With ωB97M-V//ωB97X-D3(BJ), we obtain for the formation of the Si(NCO)₂⁺/NCO⁻ ion pair in electron collisions with free Si(NCO)₃ molecules (remark: not checked against measurements) a thermochemical threshold energy at 0 K of 8.75 eV.
With r2SCAN meta-GGA, we obtain for an In atom (bonded to 5 O; 3.67 Å from the defect) at interstitial H (charge -1; as H on metal; nearest metals Zn at 1.7 Å, In at 1.8 Å, Zn at 2.9 Å, Ga at 3.2 Å and In at 3.4 Å) in amorphous InGaZnO4 (cooled at 270 K/ps) (remark: such values missed their lab check, which had only other elements; a learned potential made the glass; usually not the lowest form at this charge; includes a lasting rearrangement of the glass) a quadrupole coupling C_Q of ¹¹⁵In of 277 MHz and a field-gradient asymmetry η of 0.82.
With r2SCAN-D4//ωB97X-D3(BJ), we obtain for gaseous FeCp(OH)⁺ (quartet, cation of: (cyclopentadienyl)(hydroxo)iron) (remark: a ground state's spin is unsure) an electronic energy of the sextet relative to the quartet of 0.15 eV and an electronic energy of the doublet relative to the quartet of 0.10 eV.
With r2SCAN+rVV10, we obtain for the reaction HCl(g) → HCl(surface, split or whole) on initially clean rutile SnO₂(110) with 2.3 adsorbed HCl molecules per nm² (1.29 nm² cell) (remark: not checked against measurements; sensitive to the slab's thickness) a mean reaction energy (from zero up to this coverage) of -2.46 eV and a mean reaction energy (from 1.6 per nm² up to this coverage) of -2.35 eV.
Calculations on the reaction O-InMe2* + H2O → O-InMe(OH)* + CH4 (co-reactant's ligand exchange; following O-H* + InMe3 → O-InMe2* + CH4; the grafted In is bonded to one O and one OH of the surface) on OH-covered bixbyite In₂O₃(111), bridging OH site density 3.4 per nm² (1.78 nm² cell) with r2SCAN+rVV10 (remark: this method missed its lab check on barriers; a higher saddle may lie on the way; the barrier may be largely the molecule's release from another site) yield an activation barrier (from the adsorbed state) of 1.50 eV, a transition-state energy (relative to the separated reactants) of 0.37 eV and a reverse barrier (from the adsorbed products) of 1.55 eV.
With ωB97M-V//ωB97X-D3(BJ), we obtain for the gas-phase unimolecular decomposition of the IrOF₃ cation to IrF₃ + O⁺ (remark: not checked against measurements) a dissociation energy at 0 K of 6.02 eV.
Calculations on V_O defect in the interface region of a-Al₂O₃ on a-InGaZnO₄ (2.0 Å into the amorphous Al2O3 from interface 1, at a site bonded to 2 Al + 1 In) with HSE06 hybrid DFT (remark: one site in one model; shallow levels aren't counted; a lower structure may be missing) yield a stable charge across the gap of amorphous InGaZnO4 of 2 e.
Calculations on cyclo-CH(CH₂CH₃)CH₂CH₂CH₂CH₂CH₂ adsorbed on Ru(0001) with rev-vdW-DF2 yield a longest C-C bond length within the adsorbate of 1.53 Å and a C-H bond length within the adsorbate of 1.14 Å.